Computed values

monoclinic TiCr$_{5}$ (#12), under biaxial strain of -0.8% in the (010) plane by PBEsol → volume 11.7 Å³ per atom
trigonal Ga$_{2}$AlN$_{2}$As (#156) by PET-MAD-S 1.6 (machine-learned potential) → volume 14.2 Å³ per atom
Sc3GaN4 (I4/mmm), at 10 GPa by r2SCAN → volume 10.6 Å³ per atom
tetragonal SrCaGa (#129) by PET-MAD-S 1.6 (machine-learned potential) → energy of formation -0.32 eV per atom
Na2ZnSiS2Se2 (Fmm2) by PET-OMAD-S (machine-learned potential) → energy of formation -0.80 eV per atom
trigonal Pb$_{5}$HgS$_{6}$ (#164) by HSE06 → mean electron mass 0.19 electron masses
trigonal Al$_{2}$BPAs$_{2}$ (#156), under biaxial strain of +1% in the (0001) plane by LDA → volume 19.0 Å³ per atom
Al4NP2As (P-4m2) by GW (G0W0@r²SCAN) → computed smallest direct gap 1.907 eV
tetragonal V$_{2}$MoWO$_{10}$ (#81) by HISS (remark: not the ground state; doubtful) → mean electron mass 1.16 electron masses
orthorhombic Ti$_{2}$AgAl$_{3}$ (#65), under biaxial strain of -1.5% in the (010) plane by TPSS → computed band gap 0.00 eV
CaGe3S4 (Pm), -1.2% biaxial strain in the (010) plane by r²SCAN+rVV10 (remark: doubtful: this method may have relaxed the cell to another structure than the given one; without LO-TO splitting) → top optical phonon 358 cm⁻¹
tetragonal AgMnCdAlO$_{4}$ (#82) by mBEEF → energy of formation -1.84 eV per atom
cubic Ba$_{4}$Au (#221) by SevenNet-0 (machine-learned potential) (remark: without LO-TO splitting) → top optical phonon 98 cm⁻¹
tetragonal Mg$_{4}$LaAg (#123), lattice parameters set to Mg$_{4}$ScAg values by SCAN → density of states within about 0.2 eV of the Fermi level 0.513 states/eV per atom
tetragonal KAlF$_{2}$Cl$_{2}$ (#123) by PBEsol → bulk modulus 56 GPa
Na₂TlAsSe₄ (I4̄2m) by PBEsol → volume 28.1 Å³ per atom